* C2Nb4SSn(11-20) surface [P-6m2, hexagonal], d_slab = 4.9 Å: HISS (remark: doubtful: it includes the strain energy of another functional's geometry) surface energy σ 2.10 J/m²
* AlPt5(100) surface [C2/m, monoclinic], d_slab = 5.7 Å: PET-OMAD-S (machine-learned potential) surface energy σ 1.71 J/m²
* GeLa6Se5(010) surface [C2/m, monoclinic], d_slab = 12.8 Å: HISS (remark: doubtful: it includes the strain energy of another functional's geometry) surface energy σ 0.85 J/m²
* Ca2O4V(010) surface [Pbam, orthorhombic], d_slab = 13.7 Å: PET-OMat-S (machine-learned potential) surface energy σ 1.19 J/m²
* lead sulfide(11-20) surface [P63/mmc, hexagonal], d_slab = 12.2 Å: MACE-MPA-0 (machine-learned potential) surface energy σ 0.28 J/m²
* L12 Fe3Ge(111) surface, d_slab = 8.3 Å: PET-OMat-S (machine-learned potential) surface energy σ 1.60 J/m²
* SnAs [P63/mmc], (10-10) surface, 13.7 Å film: PBEsol+D3(BJ) (remark: doubtful: it includes the strain energy of another functional's geometry) surface energy σ 0.89 J/m²
* YbB12 [Fm-3m], (001) surface, 11.2 Å film: PBEsol surface energy σ 3.84 J/m²
* CuGaSrZn2(100) surface [Imm2, orthorhombic], d_slab = 8.5 Å: r²SCAN+D3(BJ)-ATM surface energy σ 1.10 J/m²
* In3ScZr3(0001) surface [P63/m, hexagonal], d_slab = 4.9 Å: PET-MAD-S 1.6 (machine-learned potential) surface energy σ 1.18 J/m²
* MnSiTa4(101) surface [P4/mcc, tetragonal], d_slab = 7.8 Å: SevenNet-l3i5 (machine-learned potential) surface energy σ 2.08 J/m²
* F6Fr2RhTl(110) surface [Fm-3m, cubic], d_slab = 13.1 Å: r²SCAN+SOC surface energy σ 0.29 J/m²